Calculated properties

Crystal, Symmetry, System, Theory, Remark, Result, experimental value
Mn3CoSi, P213, -, r2SCAN meta-GGA, the magnetic order is undecided, maximum local magnetic moment 3.57 Bohr magnetons; μ0M 0.64 T; abs(P(EF)) 26 %; ferromagnetic stabilization energy relative to the lowest competing magnetic order -59 meV per magnetic atom, -
Sc2BC2, I4/mmm, -, r2SCAN+rVV10, -, calculated band gap 0.00 eV, -
ZrCuSiP, P4/nmm, -, r2SCAN meta-GGA, -, mass per unit volume 5.83 g/cm3; energy above the convex hull of competing phases 18 meV/atom; cohesive energy (E_coh) 5.20 eV atom⁻¹; Fermi-level density of states 0.14 per eV per atom, -
Zn2BeO3, Imm2, -, TASK, -, calculated TASK band gap indirectness (E_dir − Eg) 0.00 eV, -
Bi4InSe7, P3m1, -, r2SCAN+rVV10, -, area fraction of the dominant facet family in the Wulff shape 68 %; elongation of the crystal's equilibrium form 1, -
CoAl5, I4/mcm, temperature: 1600, PET-MAD, -, "difference between the highest and lowest coefficients of linear thermal expansion along the lattice axes over 300–1600 K, from molecular dynamics with a universal machine-learning interatomic potential 4.3 ppm/°C", -
MoSBr, F-43m, -, r2SCAN+rVV10, -, atomic volume 20.6 Å^3/atom, -
Pd7Ag, Fm-3m, -, r2SCAN meta-GGA, -, formation enthalpy -0.02 eV atom⁻¹, -
TaPdTe5, Cmcm, -, r2SCAN+rVV10, -, mass per unit volume 7.81 g/cm3; energy above the convex hull of competing phases -11 meV/atom; cohesive energy (E_coh) 3.98 eV atom⁻¹; Fermi-level density of states 0.24 per eV per atom, -
BaCuScSe3, Cmcm, -, r2SCAN+rVV10, -, mass per unit volume 5.63 g/cm3; energy above the convex hull of competing phases -57 meV/atom; cohesive energy (E_coh) 4.86 eV atom⁻¹, -
Mn2Fe3Al4, P-31m, no spin, r2SCAN meta-GGA, -, formation enthalpy 0.07 eV atom⁻¹, -
calcite-type FeBO3, R-3c, -, r2SCAN meta-GGA, -, bulk modulus 193 GPa, "bulk modulus 223.5 GPa (trigonal, 298 K, adiabatic, Hill average from measured single-crystal stiffnesses, Brillouin scattering)"